Calculated properties

When CoO₅Te₂ (#62) is calculated with HSE, the calculated band gap is 3.71 eV.